Computed values

1. RbAgZnS2 (rubidium silver zinc sulfide) (C2/c): PBEsol (remark: without LO-TO splitting) highest phonon wavenumber at q = 0 (without LO–TO splitting) 335 1/cm
2. Na2CdSiSe4 (I-42m): PBEsol+D4 volume per atom 22 A^3/atom
3. AgIr7 intermetallic (P4/mmm), under biaxial strain of -0.5% in the (110) plane: r²SCAN volume per atom 14 A^3/atom
4. Zr2N2Te (P63/mmc), at 15 GPa: r²SCAN calculated band-gap energy 0.0 eV
5. MgPb2SnSeS3 (Pm): HSE06 calculated band-gap energy 0.5 eV
6. SrCaSi (strontium calcium silicide) (F-43m): PBEsol0 (remark: without LO-TO splitting) highest phonon wavenumber at q = 0 (without LO–TO splitting) 210 1/cm
7. Hf4ZnAlN2 (hafnium zinc aluminum nitride) (P-6m2): HSE06 (remark: doubtful: it includes the strain energy of another functional's geometry) E_f -1.1 eV/atom
8. NiAl4 intermetallic (I4/mmm): PBEsol (remark: without LO-TO splitting) highest phonon wavenumber at q = 0 (without LO–TO splitting) 313 1/cm
9. TaSi5C6 (P3m1): r²SCAN density of states within about 0.4 eV of the Fermi energy 0.155 states/eV per atom
10. ordered Sn0.25Ge0.75Se (Cm): rVV10 E_f -0.2 eV/atom
11. La2PdCu intermetallic (Amm2): PBEsol B0 61 GPa
12. ScIrPtSn (I-4m2): HSE06 volume per atom 17 A^3/atom
13. Cs2SnHgBr6 (cesium tin mercury bromide) (R-3): r²SCAN E_f -1.4 eV/atom
14. V2GeO (R3m): PBEsol volume per atom 11 A^3/atom
15. La6Sb2Bi3As (C2): r2SCAN+SOC density of states within about 0.4 eV of the Fermi energy 0.172 states/eV per atom
16. TaGeSi (Fdd2), in the MoGeSi lattice: PBEsol electron-phonon coupling strength λ 0.373, electronic mean free path ℓ at room temperature 8.448 nm
17. CaYCd2 intermetallic (Fm-3m): rMS-RPBEl volume per atom 27 A^3/atom
18. Cr2Ni3Pt3 intermetallic (Fmmm): r²SCAN net magnetic moment μ 1.0 μ_B/atom
19. L12 VPd3, uniaxially strained by +2.25% along [111]: r²SCAN (remark: not the ground state) cell length a 3.894 Å, mass density 10.41 g/cm³, average nearest-neighbor distance 2.729 Å, shortest Pd–X distance (X in the first shell) 2.729 Å, maximum distance from Pd to its first-shell neighbors 2.779 Å, mean lateral strain ε_lat -0.454 %
20. ZrHfIr6 (P4/mmm): WC density of states within about 0.2 eV of the Fermi energy 0.726 states/eV per atom
21. Mo2NiGa intermetallic (F-43m): PBEsol lowest optical-branch frequency at the BZ center (negative for an imaginary mode) 142.4 1/cm
22. HfAg5 intermetallic (P4/mmm): rev-vdW-DF2 density of states within about 0.2 eV of the Fermi energy 0.525 states/eV per atom
23. Ta5Ru intermetallic (C2/m), uniaxially strained by -3% along [010]: HSE06 density of states within about 0.2 eV of the Fermi energy 0.595 states/eV per atom, ΔE vs. the undeformed cell 11.52 meV atom⁻¹, stress along the uniaxial loading direction (positive for tension) -6.816 GPa
24. MgCd5S2Te4 (P3m1), pressurized to 6 GPa: HISS volume per atom 28 A^3/atom
25. AuCd-type MoPt, +3.6% [010]/[001] shear strain: PBEsol calculated band-gap energy 0.0 eV
26. ordered Sn0.8Ge0.2Se (I4): PBEsol lowest optical-branch frequency at the BZ center (negative for an imaginary mode) 25.69 1/cm
27. Zr3MoPt2 intermetallic (P4/mmm): PBEsol volume per atom 18 A^3/atom
28. Ag2HgSiS2Te2 (Fmm2): HSE06 E_f -0.3 eV/atom
29. YZnSn2 intermetallic (P4/nmm), under biaxial strain of +1% in the (001) plane: r²SCAN lowest optical-branch frequency at the BZ center (negative for an imaginary mode) 48.26 1/cm
30. Nb4SiGe3Se4 (I-42m): rVV10 density of states within about 0.4 eV of the Fermi energy 0.491 states/eV per atom, arithmetic mean of the Voigt and Reuss shear moduli 35.02 GPa, Hill-averaged Young's modulus 87.71 GPa, frequency of the highest optical mode at Γ in the computed cell 383.2 1/cm, νH 0.252
31. ordered BaSe0.25Te0.75 (Pmmm), pressurized to 1.5 GPa: PBEsol volume per atom 39 A^3/atom
32. LaGa2Sb (lanthanum gallium antimonide) (P4/mmm): MS-B86bl (remark: doubtful) average vF 6.054 10⁵ m/s